| Compound | Space group | System | Theory | Remark | Result | measured |
|---|---|---|---|---|---|---|
| Ta$_{2}$W$_{2}$Mo | Fmm2 | - | PBE | - | density of states within about 0.2 eV of the Fermi energy 0.551 states/eV per atom | - |
| elemental selenium | Pm$\bar{3}$m | - | PBE | - | density of states within about 0.2 eV of the Fermi energy 0.486 states/eV per atom; average v$_{F}$ 16.07 10⁵ m/s | - |
| antiperovskite Co$_{3}$ZnC | - | - | r²SCAN | - | density of states within about 0.2 eV of the Fermi energy 0.640 states/eV per atom; spin polarisation near the Fermi level -51.48 %; maximum site-projected spin moment 1.579 μ_B | - |
| MgPt$_{2}$ | Fd$\bar{3}$m | on the lattice of NaPt2 | PBEsol | doubtful | density of states within about 0.2 eV of the Fermi energy 0.714 states/eV per atom | - |
| distrontium iridium tetroxide | I4/mmm | - | r²SCAN | - | density of states within about 0.2 eV of the Fermi energy 0.509 states/eV per atom | - |
| NiSi2 | Fm-3m | at 8 GPa | r²SCAN | - | density of states within about 0.2 eV of the Fermi energy 0.269 states/eV per atom; average v$_{F}$ 7.097 10⁵ m/s | - |
| Sn2SiGe3 | P3m1 | - | PBEsol | - | density of states within about 0.2 eV of the Fermi energy 0.055 states/eV per atom | - |
| VZrCN | P3m1 | - | PBE | - | density of states within about 0.2 eV of the Fermi energy 0.695 states/eV per atom; average v$_{F}$ 2.549 10⁵ m/s; spin polarisation near the Fermi level -10.10 %; maximum site-projected spin moment 0.328 μ_B | - |
| InGaCuO4 | R3m | - | PW91 | - | density of states within about 0.2 eV of the Fermi energy 0.308 states/eV per atom; spin polarisation near the Fermi level -87.35 %; maximum site-projected spin moment 0.605 μ_B | - |
| Fe6SnGeC2 | P4/mmm | - | PW91 | - | density of states within about 0.2 eV of the Fermi energy 0.795 states/eV per atom | - |
| TiCo$_{2}$Al$_{2}$ | I4/mmm | - | LAK | - | density of states within about 0.2 eV of the Fermi energy 0.735 states/eV per atom; spin polarisation near the Fermi level -39.45 %; maximum site-projected spin moment 1.820 μ_B | - |
| NbV2In | Ama2 | +1.5% biaxial strain in the (001) plane | PBE | - | density of states within about 0.2 eV of the Fermi energy 1.442 states/eV per atom; strain energy 4.822 meV/atom; ⟨σ$_{∥}$⟩ (tension positive) 2.725 GPa | - |
| ordered InP$_{0.75}$As$_{0.25}$ | R$\bar{3}$m | - | RPBE | - | density of states within about 0.2 eV of the Fermi energy 0.542 states/eV per atom | - |
| PbZn$_{2}$PSb | P4mm | - | PW91 | - | density of states within about 0.2 eV of the Fermi energy 0.377 states/eV per atom | - |
| AlAsSe$_{2}$Te$_{2}$ | P$\bar{6}$m2 | - | r²SCAN | doubtful | density of states within about 0.2 eV of the Fermi energy 0.558 states/eV per atom | - |
| FePtPdNi | Pmmm | at 8 GPa | PBE | - | density of states within about 0.2 eV of the Fermi energy 0.862 states/eV per atom; average v$_{F}$ 3.030 10⁵ m/s; spin polarisation near the Fermi level -58.43 %; maximum site-projected spin moment 3.135 μ_B | - |
| Mo$_{3}$NbN$_{4}$ | Cmmm | - | PBE | - | density of states within about 0.2 eV of the Fermi energy 0.620 states/eV per atom | - |
| hcp Cu | P63/mmc | started as P-3m1 | LDA | - | density of states within about 0.2 eV of the Fermi energy 0.332 states/eV per atom; average v$_{F}$ 9.646 10⁵ m/s | - |
| C15 TaCo2 | Fd-3m | +3.6% uniaxial strain along [001] | PBE | - | density of states within about 0.2 eV of the Fermi energy 1.434 states/eV per atom; spin polarisation near the Fermi level -27.01 %; maximum site-projected spin moment 0.408 μ_B; strain energy 13.21 meV/atom; longitudinal stress in uniaxial tension (+) or compression (−) 9.014 GPa | - |
| NaCl-type cadmium(II) telluride | - | on the lattice of HgTe | PBE | - | density of states within about 0.2 eV of the Fermi energy 0.446 states/eV per atom; average v$_{F}$ 5.300 10⁵ m/s; G$_{Hill}$ 17.98 GPa; E$_{Hill}$ 47.47 GPa; C11 75.94 GPa; C12 28.08 GPa | unstrained CdTe (F-43m): shear modulus = 14 GPa (polycrystal, 298 K); unstrained CdTe (cubic, F-43m): Young's modulus = 36.52 GPa |
| WMo$_{2}$ | P$\bar{3}$m1 | - | PBEsol | - | density of states within about 0.2 eV of the Fermi energy 0.555 states/eV per atom; average v$_{F}$ 7.614 10⁵ m/s | - |
| Fe$_{2}$Co$_{5}$ | I4/mmm | -1.5% biaxial strain in the (001) plane | r²SCAN | - | density of states within about 0.2 eV of the Fermi energy 0.784 states/eV per atom; spin polarisation near the Fermi level -65.88 %; maximum site-projected spin moment 2.850 μ_B | - |
| PtMoSe$_{2}$Te$_{2}$ | P3m1 | - | r²SCAN | - | density of states within about 0.2 eV of the Fermi energy 0.435 states/eV per atom | - |
| VSn$_{2}$S$_{6}$ | P$\bar{3}$m1 | +2% biaxial strain in the (0001) plane | PBE+D3(BJ) | - | density of states within about 0.2 eV of the Fermi energy 0.380 states/eV per atom; spin polarisation near the Fermi level 83.58 %; maximum site-projected spin moment 1.185 μ_B; strain energy 7.111 meV/atom; ⟨σ$_{∥}$⟩ (tension positive) 2.547 GPa | - |